Computed values

- ReBiO5 (P-1, #2): r2SCAN+rVV10 energy per unit area required to peel a layer from the bulk 20.1 meV Å⁻²
- SnLu2S4 (Pnma, #62): r2SCAN+rVV10 total magnetic moment per atom 0.00 Bohr magnetons per atom
- Ir2ZrHf (Cmcm, #63): r2SCAN meta-GGA volume 18.1 Å³ per atom
- SnZn16Cd8Mg7Te32 (P1, #1): HSEsol volume 30.9 Å³ per atom
- Cs7K2Ag3As2I6 (R-3m), neutral I vacancy, I-rich: r2SCAN+rVV10 E_f 3.76 eV
- NbTeSeI2 (C2/m, #12): r2SCAN+D4 incompressibility 20 GPa
- radium nitrate(021) surface (P-1, #2): r2SCAN+rVV10 surface formation energy 0.26 J/m2
- ScSeBr (Pmmn): r2SCAN+rVV10 incompressibility 29 GPa
- Zn2SnGeN4 (Pmn21): r2SCAN meta-GGA incompressibility 169 GPa
- AlCdSbSe (R3m, #160): r2SCAN meta-GGA computed direct band gap 0.90 eV
- Al2Pd (Im-3m, #229): r2SCAN meta-GGA modulus of rigidity 50 GPa, elastic modulus 131 GPa
- Co2SiP (P21/m, #11): r2SCAN meta-GGA incompressibility 209 GPa
- AgRa6S5 (P21/m, #11): r2SCAN+rVV10 ρ_calc 6.07 g/cm^3, decomposition energy (negative if stable) 45 meV atom⁻¹, cohesive energy of the solid 4.27 eV/atom, density of states at the Fermi energy 0.23 per eV per atom
- Pb2HfS4 (Pbam): r2SCAN+rVV10 ρ_calc 6.99 g/cm^3, decomposition energy (negative if stable) 28 meV atom⁻¹, cohesive energy of the solid 4.74 eV/atom
- CuRuMn2 (P4/mmm, #123): r2SCAN meta-GGA largest local moment 3.66 μ_B, volume magnetization μ0M 0.00 T, unsigned degree of spin polarisation at EF 0.00 %, E(lowest non-FM order) − E(FM) -178 meV per magnetic atom
- chromium tantalate (P-421m, #113): r2SCAN meta-GGA volume 10.9 Å³ per atom
- Ge2Si3 (P41212, #92): HSE06 hybrid DFT computed band gap 1.89 eV
- ZrNi2Si(10-12) surface (P63/mmc, #194): r2SCAN meta-GGA workfunction 4.00 eV
- ZnLaAsO (R-3m, #166): the study of doping limits (r2SCAN+rVV10, against HSE06's band edges) VBM-referenced Fermi energy at the hole-doping limit -0.78 eV, n-type Fermi-level limit below EC 0.51 eV
- Ta3B2C2 (P63/mmc, #194), face: (0 0 1), rich: C: r2SCAN meta-GGA surface formation energy of the most stable termination of the (001) facet at the upper limit of the carbon chemical potential 2.35 J/m2, (001) work function (most stable termination, C-rich limit) 6.48 eV
- V2Ta3Si3C (P63/mcm, #193): r2SCAN meta-GGA (remark: the magnetic order is undecided) total magnetic moment per atom 0.00 Bohr magnetons per atom
- ZnK2B2O5 (C2/c, #15): r2SCAN meta-GGA ρ_calc 2.92 g/cm^3, decomposition energy (negative if stable) 19 meV atom⁻¹, cohesive energy of the solid 5.23 eV/atom
- TlPdTb (P-62m, #189): r2SCAN meta-GGA (remark: 4f levels left out) computed band gap 0.00 eV
- SnInNaO4 (Pmc21, #26): r2SCAN meta-GGA ρ_calc 6.19 g/cm^3, decomposition energy (negative if stable) -5 meV atom⁻¹, cohesive energy of the solid 4.48 eV/atom